DFT results

DFT (PBEsol) predicts that PZT 50/50 (space group Pmm2, #25) (-0.5% biaxial strain in the (001) plane) has a calculated E_gap of 2.29 eV.

PBE+D3(BJ) gives ReMo3S6Se2 (space group Cm, #8) (-1.5% biaxial strain in the (100) plane) a lattice parameter along the a axis of 25.21 Å, a lattice constant b of 3.112 Å, a unit-cell edge length c of 5.428 Å, a density of 6.577 g/cm^3, a mean distance to the closest neighbouring atom of 2.407 Å and a smallest first-neighbour distance of rhenium of 2.368 Å.